{"formula": "F_O defect in a-Ga-Zn-O (Ga/Zn = 2/1)", "case": "O site, originally CN = 3 with r(O–Ga) = 1.84, 1.86, 1.87 Å", "xc": "HSE06", "remark": "a learned potential made the glass; not checked against measurements; one site in one model", "ΔE for filling V_O with ½F2 (q = 0 → +1, EF = E_CBM, negative if favorable) [eV]": -3.71, "ΔE for filling V_O with ½F2 (q = +2 → +1, EF = E_CBM, negative if favorable) [eV]": -5.54}
{"formula": "F occupying the oxygen site in a-InGaZnO4 cooled from the melt at 3 K/ps", "case": "O site, original bond lengths Ga–O 1.85 Å, Zn–O 1.96 Å, In–O 2.16 and 2.38 Å", "xc": "HSE06", "remark": "a learned potential made the glass; not checked against measurements; one site in one model", "ΔE for filling V_O with ½F2 (q = 0 → +1, EF = E_CBM, negative if favorable) [eV]": -3.66, "ΔE for filling V_O with ½F2 (q = +2 → +1, EF = E_CBM, negative if favorable) [eV]": -5.30}
{"formula": "N_O defect in a-In-Zn-O (In/Zn = 5/1)", "case": "O site, originally CN = 3 with r(O–In) = 2.04, 2.11, 2.15 Å", "xc": "DD-PBE0", "remark": "a learned potential made the glass; not checked against measurements, and a related check on crystals missed; one site in one model", "ΔE for filling V_O with ½N2 (q = 0 → -1, EF = E_CBM, negative if favorable) [eV]": 0.96, "ΔE for filling V_O with ½N2 (q = +2 → -1, EF = E_CBM, negative if favorable) [eV]": 0.97}
{"formula": "F_O in amorphous In-Ga-Zn-O (In:Ga:Zn = 5:1:3)", "case": "at the oxygen site bound to zinc at 1.90 and 2.10 Å and to indium at 2.11 and 2.15 Å prior to defect formation", "xc": "HSE06", "remark": "a learned potential made the glass; not checked against measurements; one site in one model", "ΔE for filling V_O with ½F2 (q = 0 → +1, EF = E_CBM, negative if favorable) [eV]": -4.36, "ΔE for filling V_O with ½F2 (q = +2 → +1, EF = E_CBM, negative if favorable) [eV]": -4.45}
{"formula": "F_O defect in a-In-Ga-O (In/Ga = 1/5)", "case": "average over 6 sites with 1 In and 2 Ga in the first shell of the replaced oxygen", "xc": "HSE06", "remark": "a learned potential made the glass; not checked against measurements", "ΔE for filling V_O with ½F2 (q = 0 → +1, EF = E_CBM, negative if favorable) [eV]": -4.00}
{"formula": "Cl_O in amorphous In-Ga-Zn-O (In:Ga:Zn = 2:1:1)", "case": "O site, originally CN = 3 with r(O–Ga) = 1.83, 1.84 Å and r(O–Zn) = 2.03 Å", "xc": "DD-PBE0", "remark": "a learned potential made the glass; not checked against measurements; one site in one model", "ΔE for filling V_O with ½Cl2 (q = 0 → +1, EF = E_CBM, negative if favorable) [eV]": -1.17, "ΔE for filling V_O with ½Cl2 (q = +2 → +1, EF = E_CBM, negative if favorable) [eV]": -1.11}
{"formula": "F_O defect in a-In-Ga-O (In/Ga = 1/2)", "case": "at an O site originally bonded to Ga at 1.79 Å, Ga at 1.83 Å", "xc": "HISS", "remark": "a learned potential made the glass; not checked against measurements; one site in one model", "ΔE for filling V_O with ½F2 (q = 0 → +1, EF = E_CBM, negative if favorable) [eV]": -3.37, "ΔE for filling V_O with ½F2 (q = +2 → +1, EF = E_CBM, negative if favorable) [eV]": -6.65}
{"formula": "Cl on O's site in amorphous In-Ga-Zn oxide (In:Ga:Zn = 5:1:6)", "case": "at an O site originally bonded to Zn at 1.94 Å, Zn at 1.97 Å, Zn at 2.03 Å, In at 2.10 Å", "xc": "HISS", "remark": "a learned potential made the glass; not checked against measurements; one site in one model", "ΔE for filling V_O with ½Cl2 (q = 0 → +1, EF = E_CBM, negative if favorable) [eV]": -2.00, "ΔE for filling V_O with ½Cl2 (q = +2 → +1, EF = E_CBM, negative if favorable) [eV]": -2.09}
{"formula": "F on O's site in amorphous In-Ga oxide (In:Ga = 1:1)", "case": "at an O site originally bonded to Ga at 1.84 Å, Ga at 1.86 Å, In at 2.08 Å", "xc": "HSE06", "remark": "a learned potential made the glass; not checked against measurements; one site in one model", "ΔE for filling V_O with ½F2 (q = 0 → +1, EF = E_CBM, negative if favorable) [eV]": -4.44, "ΔE for filling V_O with ½F2 (q = +2 → +1, EF = E_CBM, negative if favorable) [eV]": -3.66}
{"formula": "Cl on O's site in amorphous Ga-Zn oxide (Ga:Zn = 5:1)", "case": "at an O site originally bonded to Ga at 1.87 Å, Ga at 1.93 Å, Ga at 1.95 Å", "xc": "HSE06 (relaxed in HSE06)", "remark": "a learned potential made the glass; not checked against measurements; one site in one model; includes a lasting rearrangement of the glass", "ΔE for filling V_O with ½Cl2 (q = 0 → +1, EF = E_CBM, negative if favorable) [eV]": -0.84, "ΔE for filling V_O with ½Cl2 (q = +2 → +1, EF = E_CBM, negative if favorable) [eV]": -1.66}
{"formula": "F_O in amorphous In-Ga-Zn-O (In:Ga:Zn = 2:3:1)", "case": "O site with Ga–O = 1.83 Å and In–O = 2.01, 2.33 Å before defect formation", "xc": "HSE06 (relaxed in HSE06)", "remark": "a learned potential made the glass; not checked against measurements; one site in one model", "ΔE for filling V_O with ½F2 (q = 0 → +1, EF = E_CBM, negative if favorable) [eV]": -3.20, "ΔE for filling V_O with ½F2 (q = +2 → +1, EF = E_CBM, negative if favorable) [eV]": -5.13}
{"formula": "Cl_O defect in a-In-Zn-O (In/Zn = 1/1)", "case": "first shell of the O site before the defect is introduced: Zn at 1.93 Å, In at 2.11, 2.13 and 2.62 Å", "xc": "HSE06 (relaxed in HSE06)", "remark": "a learned potential made the glass; not checked against measurements; one site in one model; includes a lasting rearrangement of the glass", "ΔE for filling V_O with ½Cl2 (q = 0 → +1, EF = E_CBM, negative if favorable) [eV]": -2.48, "ΔE for filling V_O with ½Cl2 (q = +2 → +1, EF = E_CBM, negative if favorable) [eV]": -2.48}
{"formula": "F_O in amorphous In-Ga-Zn-O (In:Ga:Zn = 1:1:2)", "case": "at the oxygen site bound to zinc at 1.97 and 2.07 Å and to indium at 2.13 and 2.29 Å prior to defect formation", "xc": "r2SCAN", "remark": "a learned potential made the glass; not checked against measurements; one site in one model", "ΔE for filling V_O with ½F2 (q = 0 → +1, EF = E_CBM, negative if favorable) [eV]": -4.79, "ΔE for filling V_O with ½F2 (q = +2 → +1, EF = E_CBM, negative if favorable) [eV]": -5.18}
{"formula": "N_O in amorphous In-Ga-Zn-O (In:Ga:Zn = 1:4:1)", "case": "O site, originally CN = 3 with r(O–Ga) = 1.82, 1.83 Å and r(O–Zn) = 2.02 Å", "xc": "HSE06", "remark": "a learned potential made the glass; not checked against measurements, and a related check on crystals missed; one site in one model", "ΔE for filling V_O with ½N2 (q = 0 → -1, EF = E_CBM, negative if favorable) [eV]": 0.00, "ΔE for filling V_O with ½N2 (q = +2 → -1, EF = E_CBM, negative if favorable) [eV]": -1.58}
{"formula": "F on O's site in amorphous In-Ga-Zn oxide (In:Ga:Zn = 1:1:4)", "case": "at an O site originally bonded to Ga at 1.85 Å, Ga at 1.85 Å, Zn at 1.92 Å", "xc": "HISS", "remark": "a learned potential made the glass; not checked against measurements; one site in one model", "ΔE for filling V_O with ½F2 (q = 0 → +1, EF = E_CBM, negative if favorable) [eV]": -4.68, "ΔE for filling V_O with ½F2 (q = +2 → +1, EF = E_CBM, negative if favorable) [eV]": -5.55}
{"formula": "F on O's site in amorphous In-Ga-Zn oxide (In:Ga:Zn = 2:1:2)", "case": "mean over sites", "xc": "HISS", "remark": "a learned potential made the glass; not checked against measurements", "ΔE for filling V_O with ½F2 (q = +2 → +1, EF = E_CBM, negative if favorable) [eV]": -5.08}
{"formula": "Cl_O defect in a-Ga-Zn-O (Ga/Zn = 1/2)", "case": "first shell of the O site before the defect is introduced: Ga at 1.89 Å, Zn at 1.96, 2.01 and 2.02 Å", "xc": "r2SCAN", "remark": "a learned potential made the glass; not checked against measurements; one site in one model", "ΔE for filling V_O with ½Cl2 (q = 0 → +1, EF = E_CBM, negative if favorable) [eV]": -2.45, "ΔE for filling V_O with ½Cl2 (q = +2 → +1, EF = E_CBM, negative if favorable) [eV]": -2.41}
{"formula": "N on O's site in amorphous In-Zn oxide (In:Zn = 1:2)", "case": "at an O site originally bonded to Zn at 1.96 Å, Zn at 2.03 Å, In at 2.06 Å, In at 2.46 Å", "xc": "HSE06 (relaxed in HSE06)", "remark": "a learned potential made the glass; not checked against measurements, and a related check on crystals missed; one site in one model", "ΔE for filling V_O with ½N2 (q = 0 → -1, EF = E_CBM, negative if favorable) [eV]": 1.48, "ΔE for filling V_O with ½N2 (q = +2 → -1, EF = E_CBM, negative if favorable) [eV]": -0.46}
{"formula": "N_O defect in a-Ga-Zn-O (Ga/Zn = 1/5)", "case": "O site with Ga–O = 1.80 Å and Zn–O = 1.89, 1.98 Å before defect formation", "xc": "HISS", "remark": "a learned potential made the glass; not checked against measurements, and a related check on crystals missed; one site in one model", "ΔE for filling V_O with ½N2 (q = 0 → -1, EF = E_CBM, negative if favorable) [eV]": 0.25, "ΔE for filling V_O with ½N2 (q = +2 → -1, EF = E_CBM, negative if favorable) [eV]": -1.23}
{"formula": "Cl_O in amorphous In-Ga-Zn-O (In:Ga:Zn = 1:3:2)", "case": "site-averaged value", "xc": "r2SCAN", "remark": "a learned potential made the glass; not checked against measurements", "ΔE for filling V_O with ½Cl2 (q = 0 → +1, EF = E_CBM, negative if favorable) [eV]": -1.54, "ΔE for filling V_O with ½Cl2 (q = +2 → +1, EF = E_CBM, negative if favorable) [eV]": -1.65}
{"formula": "one F atom replacing one O atom in a-In2O3", "case": "at the oxygen site with four indium nearest neighbours at 2.15, 2.17, 2.20 and 2.33 Å prior to defect formation", "xc": "HISS", "remark": "a learned potential made the glass; not checked against measurements; one site in one model", "ΔE for filling V_O with ½F2 (q = 0 → +1, EF = E_CBM, negative if favorable) [eV]": -4.12, "ΔE for filling V_O with ½F2 (q = +2 → +1, EF = E_CBM, negative if favorable) [eV]": -4.30}
{"formula": "N_O defect in a-In-Ga-O (In/Ga = 3/1)", "case": "at the oxygen site with four indium nearest neighbours at 2.15, 2.16, 2.17 and 2.21 Å prior to defect formation", "xc": "DD-PBE0", "remark": "a learned potential made the glass; not checked against measurements, and a related check on crystals missed; one site in one model", "ΔE for filling V_O with ½N2 (q = 0 → -1, EF = E_CBM, negative if favorable) [eV]": -0.48, "ΔE for filling V_O with ½N2 (q = +2 → -1, EF = E_CBM, negative if favorable) [eV]": -1.08}
{"formula": "N on O's site in amorphous In-Ga-Zn oxide (In:Ga:Zn = 3:2:1)", "case": "at an O site originally bonded to In at 2.08 Å, In at 2.13 Å, In at 2.27 Å", "xc": "HSE06", "remark": "a learned potential made the glass; not checked against measurements, and a related check on crystals missed; one site in one model", "ΔE for filling V_O with ½N2 (q = 0 → -1, EF = E_CBM, negative if favorable) [eV]": 0.72, "ΔE for filling V_O with ½N2 (q = +2 → -1, EF = E_CBM, negative if favorable) [eV]": 0.13}